Computed values

HfZr4N (hafnium zirconium nitride) (space group No. 15), (111) surface plane
functional: DFT-r2SCAN
vacuum work function: 3.6 eV

Zr4AlC2 (zirconium aluminum carbide) (space group No. 63), (001) surface plane
functional: DFT-PBEsol
vacuum work function: 3.6 eV

intermetallic CoCdIn2(111) surface (space group No. 136), nonmagnetic calculation
functional: RPBE
vacuum work function: 4.0 eV

intermetallic YIrCu(110) surface (space group No. 74)
functional: r²SCAN+rVV10
vacuum work function: 3.5 eV

EuGe2-type calcium disilicide(11-22) surface
functional: r²SCAN+rVV10
vacuum work function: 3.5 eV

312 MAX phase Ti3SnC2(10-12) surface
functional: DFT-r2SCAN
vacuum work function: 3.5 eV

CaNi4B (space group P6/mmm), (10-11) surface, no spin
functional: DFT-PBEsol
vacuum work function: 3.7 eV

Zr4ZnO2 (zirconium zinc oxide) (space group No. 63), (130) surface plane
functional: DFT-r2SCAN
vacuum work function: 3.5 eV

intermetallic Ti3Re2Ni(103) surface (space group No. 123), nonmagnetic calculation
functional: DFT-r2SCAN
vacuum work function: 4.5 eV

ZrCrSi (space group Pnma), (210) surface
functional: DFT-r2SCAN
vacuum work function: 4.3 eV

BaCaSb3 (barium calcium antimonide) (space group No. 52), (301) surface plane
functional: r²SCAN+rVV10
vacuum work function: 3.6 eV

Ta6MnAl6 (space group R-3m), (02-21) surface
functional: DFT-r2SCAN
vacuum work function: 4.2 eV

Ti3Si (titanium silicide) (space group No. 86), (110) surface plane
functional: DFT-r2SCAN
vacuum work function: 3.6 eV

Li3Ag3Sn (space group P63/m), (12-30) surface
functional: r²SCAN+rVV10
vacuum work function: 4.0 eV

intermetallic V6PdGa(111) surface (space group No. 200)
functional: DFT-r2SCAN
vacuum work function: 4.0 eV

ScNiGa2 (space group Cmcm), (112) surface, no spin
functional: DFT-r2SCAN
vacuum work function: 4.3 eV

Zr3ON(10-11) surface (space group No. 148)
functional: DFT-r2SCAN
vacuum work function: 2.8 eV

Ti6CN(2-1-12) surface (space group No. 163)
functional: DFT-r2SCAN
vacuum work function: 3.9 eV

α-Ti (space group P63/mmc), (20-23) surface
functional: DFT-r2SCAN
vacuum work function: 3.7 eV
experiment: Ti (P63/mmc): work function 4.3 eV (typical literature value)

HfNbSi (space group P4/nmm), (112) surface
functional: DFT-r2SCAN
vacuum work function: 4.0 eV

Bi2SbTe(10-17) surface (space group No. 166)
functional: r²SCAN+rVV10
vacuum work function: 4.2 eV

Sc5Se2 (scandium selenide) (space group No. 15), (310) surface plane
functional: DFT-r2SCAN
vacuum work function: 3.1 eV

La2Co2Te (lanthanum cobalt telluride) (space group No. 194), (10-12) surface plane
functional: DFT-r2SCAN
vacuum work function: 3.1 eV

PdAl3 (space group P21/m), (100) surface
functional: DFT-r2SCAN
vacuum work function: 4.2 eV

intermetallic LiPdCu(110) surface (space group No. 99)
functional: DFT-r2SCAN
vacuum work function: 4.0 eV

intermetallic TiTc(110) surface (space group No. 221)
functional: DFT-r2SCAN
vacuum work function: 4.5 eV

Nb3Mo (space group P4/mmm), (113) surface
functional: DFT-r2SCAN
vacuum work function: 3.8 eV

CuPt2Te6 (copper platinum telluride) (space group No. 162), (0001) surface plane
functional: r²SCAN+D4
vacuum work function: 4.9 eV

intermetallic ScTiSn(001) surface (space group No. 139)
functional: DFT-r2SCAN
vacuum work function: 3.2 eV

W5Si3 (space group I4/mcm), (211) surface
functional: DFT-r2SCAN
vacuum work function: 4.6 eV

intermetallic Y2MgCu2(310) surface (space group No. 127)
functional: DFT-r2SCAN
vacuum work function: 3.6 eV

intermetallic La3Pd4Zn4(011) surface (space group No. 71)
functional: DFT-r2SCAN
vacuum work function: 3.0 eV